According to MACE-MPA-0 (machine-learned potential), hexagonal YMn6Sn4Ge2 in No. 191 has a formation energy from the elements of -0.3 eV/atom.
According to r2SCAN+rVV10, a two-dimensional (2D) nanosheet of rhombohedral GeSb2SeTe3 in No. 160 (1-layer slab) (remark: doubtful) has an electron affinity of 4.8 eV.
According to GGA-PBEsol, v_La[0] (13-fold site) in hexagonal La8Te in No. 189 (27-atom supercell) has an average displacement of first-nearest-neighbor atoms away from the defect site of -0.026 Å and a maximum displacement of a host atom from its unrelaxed position of 0.218 Å.
According to LDA, CsKPdF6 in F-43m has an electron effective mass of 2.55 m0.
According to rev-vdW-DF2, a two-dimensional (2D) nanosheet of monoclinic SnGeSe2 in No. 11 (1-layer slab) (remark: doubtful) has a cleavage energy of 0.5 J/m2.
According to r²SCAN, a two-dimensional (2D) nanosheet of AlGa3N4 has an electron affinity of 2.5 eV.
At the LDA level, Cu_Sn[0] in hexagonal Cu2AlSn in No. 187 (32-atom supercell, referenced to the pure elements) (remark: doubtful: it includes the strain energy of another functional's geometry) shows an E_f of 1.7 eV.
At the GGA-PBEsol level, a (10-10) slab of hcp yttrium in No. 194 (9.3 Å thin film) shows a surface energy per unit area of 1.1 J/m2.
At the SevenNet-l3i5+D3(BJ) (machine-learned potential) level, the (100) surface of stishovite (SiO2) in P42/mnm (14.7 Å film) shows a surface energy per unit area of 1.6 J/m2. As measured, SiO2 (amorphous) has a mean surface energy of 0.27 J/m² (surface enthalpy).
At the MS2 level, Cu2Al3 in P-3m1 shows a density of states N(E) averaged over approximately EF ± 0.4 eV of 0.265 states/eV per atom.
At the LAK level, a (010) slab of orthorhombic TiGeO4 in No. 65 (13.0 Å thin film) (remark: doubtful: it includes the strain energy of another functional's geometry) shows a surface energy per unit area of 1.1 J/m2.
At the GGA-PBE level, cubic Fe14CoPd in No. 221 shows a V/N of 12 Å^3/atom.
According to HSEsol, Al_Si (site 2 of 3) in monoclinic SnGe2Si3N8 in No. 6 (1 of 9 replaced) has a calculated maximum gap around the Fermi energy of 3.043 eV, a calculated energy separation between the highest filled and lowest empty states of 0.000 eV, a net spin magnetization integrated over the cell of 1 μB and a largest local spin magnetic moment μ_spin of 0.228 μB.
At the GGA-PBE level, the (111) surface of L12 Ni3Pd in Pm-3m (6.3 Å film) shows a work function of 5.0 eV.
At the GGA-PBEsol level, the (111) surface of L12 LaSn3 in Pm-3m (11.1 Å film) (remark: doubtful: it includes the strain energy of another functional's geometry) shows a surface energy per unit area of 0.6 J/m2.
According to r²SCAN, a (010) slab of orthorhombic indium(I) iodide in No. 63 (6.2 Å thin film) has a surface energy per unit area of 0.1 J/m2.
At the PBEsol+D3(BJ) level, trigonal Cd2STe in No. 156 (-0.75% biaxial strain in the (0001) plane, indexed on the ordered cell) shows a calculated maximum gap around the Fermi energy of 0.419 eV and a calculated energy separation between the highest filled and lowest empty states of 0.040 eV.
According to LDA, Ge substituting for Ga (site 1 of 2) in InGa2Al3N6 in P3m1 (1 in 6) (remark: doubtful) has a net spin magnetization integrated over the cell of 0.000 μB and a largest local spin magnetic moment μ_spin of 0.000 μB.
According to GGA-PBEsol, trigonal Al2NP in No. 156 has a formation energy from the elements of -0.7 eV/atom.
According to LAK, a (0001) slab of β-silicon nitride (7.3 Å thin film) (remark: doubtful: it includes the strain energy of another functional's geometry) has a surface energy per unit area of 3.0 J/m2. As measured, Si3N4 (phase not stated) has a mean surface energy of 1.8 J/m² (powder, clean, not oxidised).
According to GGA-PBEsol, v_Ta[0] (6-fold site) in epsilon-tantalum nitride in No. 189 (36-atom supercell) has an average displacement of first-nearest-neighbor atoms away from the defect site of 0.059 Å and a maximum displacement of a host atom from its unrelaxed position of 0.103 Å.
At the GGA-PBE level, a (010)-cut slab of ScIn2AlN4 (roughly 8 angstroms thick, using the ordered phase's crystallographic axes, outermost nitrogen atoms replaced by antimony) shows an electron affinity of 4.4 eV.
According to optB88-vdW, hexagonal HfSeTe in No. 187 has a density of states N(E) averaged over approximately EF ± 0.4 eV of 0.424 states/eV per atom.
At the optB86b-vdW level, a (11-20) slab of rhombohedral PbCdSSe in No. 160 (4.1 Å thin film) shows an ionization potential of 5.2 eV.